Cr3Co4Ge2 in P-3m1
functional: r2SCAN
remark: doubtful
formation energy from the elements: 0.03 eV/atom

WAu in Cmme
functional: r2SCAN
formation energy from the elements: 0.26 eV/atom